DFT results

Crystal & Space group & Functional & Remark & net spin moment [μB/atom] & expt. \\
\hline
platinum telluride (Pt2Te3) & R-3m & r2SCAN+rVV10 & - & 0.00 & - \\
barium lanthanum copper oxide (Ba2LaCu3O7) & Pmmm & r²SCAN & - & 0.00 & - \\
CaGeSe2 & Pm & r²SCAN & - & 0.00 & - \\
LiAcBi & P-6m2 & r2SCAN+rVV10 & - & 0.31 & - \\
cesium sodium iron fluoride (Cs2NaFeF6) & Fm-3m & r2SCAN+U & - & 0.00 & - \\
hexagonal MnNiGe & P63/mmc & r²SCAN & - & 0.00 & - \\
strontium bismuth oxide (Sr3Bi5O12) & Ia-3d & r²SCAN & - & 0.00 & - \\
Sc5OsZn4 & P4/mmm & r²SCAN & - & 0.00 & - \\
NaSi2N3 & Cmc21 & r²SCAN & - & 0.00 & - \\
bismuth indium tantalum oxide (BiInTa2O8) & P-1 & r²SCAN & - & 0.00 & - \\
brownmillerite Sr2In2O5 & Ima2 & r2SCANh & - & 0.00 & - \\
Os3Te8 & R-3 & r2SCAN+rVV10 & - & 0.00 & - \\
Tl2SeCl6 & Fm-3m & HSEsol & - & 0.00 & - \\
barium oxide (Ba3O) & P63/mcm & r²SCAN & - & 0.29 & - \\
Zr-Tc-Zn compound Zr4TcZn3 & P4/mmm & r²SCAN & - & 0.00 & - \\
AgGe4Te5 & I4/mmm & r2SCAN+rVV10 & - & 0.00 & - \\
Mn-Pt compound MnPt3 & I4/mmm & r²SCAN & - & 0.00 & MnPt3 (Cu3Au type, Pm-3m): saturation moment per atom = 1.03 μB (77 K) \\
scandium molybdenum silicide (ScMoSi) & P-62m & r²SCAN & the magnetic order is undecided & 0.24 & - \\
HgI7 & P-1 & r2SCAN+rVV10 & - & 0.00 & - \\
Sr-Ca-Pt compound Sr3CaPt & Cm & r²SCAN & - & 0.00 & - \\
DyFe2SiC & Cmcm & r²SCAN & 4f moments left out & 0.00 & - \\
Na2PdO2 & Immm & HSE06+D3 & - & 0.00 & - \\
indium oxide (InO) & I4/mmm & r2SCANh & - & 0.00 & - \\
α-SrTa2O6 & - & r²SCAN & - & 0.00 & - \\